Computed values

At the transition-state theory on optB88-vdW//r2SCAN+rVV10 level, the reaction O-H* + SiH2(NEt2)2 → O-SiH2(NEt2)* + HNEt2 (SiH2(NEt2)2 = bis(diethylamino)silane) on methylated a-SiO₂ (SiOCH model) with 2.8 Si-CH₃ and 1.4 OH per nm² (1.45 nm² cell, gas at 10 Pa) (remark: r2SCAN+rVV10 missed its lab check on sticking probabilities; a higher saddle may lie on the way; one patch of a glass that a learned potential made; the slab may have a lower form) shows a lg(r_net / s⁻¹) per site, competing pathways excluded, T = 150 °C of 4.3, a lg(r_net / s⁻¹) per site, competing pathways excluded, T = 250 °C of 3.7, a lg(r_net / s⁻¹) per site, competing pathways excluded, T = 350 °C of 2.7 and a lg(r_net / s⁻¹) per site, competing pathways excluded, T = 450 °C of 1.9.
According to transition-state theory on ωB97M-V//r2SCAN+rVV10, the reaction Mo(CO)6 → Mo(CO)5* + CO at a full inhibitor layer of acetic acid (bound by AcOH + NH2* → C2H3O2* + NH3; 4.3 per nm²) on amorphous Si₃N₄ with surface densities of 4.3 NH₂ and 4.3 NH per nm² (1.16 nm² cell, gas at 10 Pa) (remark: not checked against measurements; its edge-sharing tetrahedra may be unusually reactive; one patch of a glass that a learned potential made; the slab has a lower form; with estimated vibrations) has a lg(r_net / s⁻¹) per site, competing pathways excluded, T = 150 °C of -14.5, a lg(r_net / s⁻¹) per site, competing pathways excluded, T = 250 °C of -11.8 and a lg(r_net / s⁻¹) per site, competing pathways excluded, T = 350 °C of -9.9.
According to transition-state theory on rev-vdW-DF2//r2SCAN+rVV10, the reaction [C5H14NSi]* + Hf(NMe2)4 → NMe2* + [C5H14NSi]Hf(NMe2)3* (Hf(NMe2)4 = tetrakis(dimethylamido)hafnium) at a full inhibitor layer of (dimethylamino)trimethylsilane (bound by SiMe3(NMe2) → SiC5H14N* + ½ H2; 2.0 per nm²) on bare W(110) (1.48 nm² cell, gas at 10 Pa) (remark: not checked against measurements; the product can fall back, so it assumes a further step that takes 1 s; with estimated vibrations) has a lg(r_net / s⁻¹) per site, competing pathways excluded, T = 150 °C of -29.3, a lg(r_net / s⁻¹) per site, competing pathways excluded, T = 250 °C of -25.0 and a lg(r_net / s⁻¹) per site, competing pathways excluded, T = 350 °C of -22.6.
According to transition-state theory on rev-vdW-DF2//r2SCAN+rVV10, the reaction Mo(C6H6)* + H2 → Mo(H2)* + C6H6 (with the co-reactant's H-H bond parted) on amorphous Al2O3 with 7.2 OH per nm², carrying the product of Mo(C6H6)2 → Mo(C6H6)* + C6H6 (1.11 nm² cell, gas at 10 Pa) (remark: not checked against measurements; a higher saddle may lie on the way; a lower path may exist; a spin crossing wasn't calculated; an upper limit; its electronic state is in doubt; one patch of a glass that a learned potential made; the adsorbed product is no minimum; the precursor's own reaction is doubtful; the products lie above the transition state; the slab has a lower form) has a lg(r_net / s⁻¹) per site, competing pathways excluded, T = 150 °C of -11.2, a lg(r_net / s⁻¹) per site, competing pathways excluded, T = 250 °C of -7.6, a lg(r_net / s⁻¹) per site, competing pathways excluded, T = 350 °C of -5.1 and a lg(r_net / s⁻¹) per site, competing pathways excluded, T = 450 °C of -3.4.